Computed values

Within r2SCAN+rVV10, Gd-for-Hf substitution at the (110)-plane 180° ferroelectric domain wall in o-phase (Pca2_1) HfO₂ (tetragonal-reversed, polar-in-register wall, charge -1, position (0, 0, 0) of the non-polar parent unit cell, one defect every 73 Å² of wall, wall advancing by O crossing the cation plane) (remark: not checked against measurements; depends on the cell's width) is found to have a DW migration barrier, defect-free, same wall area of 0.264 eV. Within PBE0-D3(BJ)/SMD//B3LYP-D4, the aqueous cleavage of the Si-H bond of Si-H on the dimer of a nine-atom cage cut from Si(100) and capped with H (a cluster model of silicon) by HF2⁻ with NH4⁺ (reactants plus 3 explicit H2O, preformed etchant complex conc. 1 M, associative mechanism) (remark: this method missed its lab check; the change with temperature is unreliable) is found to have a log10 of the pseudo-first-order Eyring rate constant per bond in s⁻¹ at 80 °C and 1 mol/L preassociated etchant of -5.2. An In atom (with a share of the trapped electrons; neighbours O at 2.09, 2.13, 2.17 and 2.32 Å; nearest metal Ga at 2.59 Å; 1.65 Å from the defect) at an O vacancy (charge 0; the missing O was bonded to 3 In and 1 Ga; nearest metals In at 1.7 Å, Ga at 2.1 Å, In at 2.3 Å, In at 2.4 Å and Ga at 3.0 Å) in amorphous In-Ga oxide (In:Ga = 1:2) was studied in HSE06 ΔSCF on r2SCAN geometries (remark: not checked against measurements; a learned potential made the glass), where its E_B(In 3d) − ⟨E_B(In 3d, defect-free film)⟩ equals -0.39 eV. The band of the bend of OH bonded to Hf (one mode per cell) at the reacting site before the step OH* + MeSO3H → O3SMe* + H2O on hydroxylated m-HfO₂(1̄11) (2.3 terminal OH and 2.3 μ-OH per nm²) (1.3 nm² supercell) was studied in rev-vdW-DF2 (remark: such values missed their lab check in r2SCAN+rVV10), where its harmonic normal-mode frequency equals 679 cm⁻¹. A zirconium substitutional on silicon (Zr_Si) in tungsten disilicide (WSi₂) in I4/mmm was studied in optB86b-vdW on r2SCAN geometries (remark: not checked against measurements; may not be converged with the cell's size), where its Zr impurity formation energy, referenced to bulk Zr and bulk Si equals 2.10 eV. Within HSE06 ΔSCF on r2SCAN+rVV10 geometries, a C atom (bonded to 3 H and Ga; C-Ga 2.00 Å; one of 2 alike) of intact adsorbed GaMe3 on hydroxylated monoclinic ZrO2(-111), with 4.5 bridging OH per nm² (coverage 0.75 per nm²) (remark: its lab check passed, but had no case like this; a bond of the surface opens) is found to have a binding energy E_b of the carbon 1s level with respect to the vacuum level of the surface without adsorbates (calibrated to one measured line) of 287.86 eV. the gas-phase dissociative electron attachment e⁻ + AsH2(hmds) → AsH(hmds)⁻ + H (hmds: bis(trimethylsilyl)amido) was studied in r2SCAN-D4//ωB97X-D3(BJ) (remark: not checked against measurements), where its 0 K thermochemical threshold energy equals 1.50 eV. a shorted capacitor of polar (Pca21) ZrO2 (001) between Ta(110) electrodes (8 cation planes thick, bcc Ta strained to fit the film, abrupt single-domain model, polarization counted from cubic fluorite) was studied in PBEsol on r2SCAN+rVV10 geometries (remark: the same calculation in HSE06 missed its lab check), where its Schottky barrier for electrons Φ_Bn (P away from the contact) equals 0.78 eV and its electron barrier height for polarization directed toward the interface equals 1.21 eV.